Simulation summary

At the DFT-r2SCAN level, Y2Au3Al5 [Ibam] shows a total magnetic moment per atom of 0.0 μB/atom.